First-principles data

Crystal  Space group  System  Method  Remark  ∫(ρ↑ − ρ↓) dV over the atom's Voronoi cell [electrons]
alpha-quartz GeO2  P3121  F on O's site next to Y on Ge's site, charge -1, spin 1/2, about C1 symmetry, nucleus: Y with 3 O at 2.06 to 2.09 Å and 1 F at 2.16 Å, part of the defect, 3.11 Å from the atom with the most spin  PBEsol on HSE06 geometries  this charge is never the stable one  0.040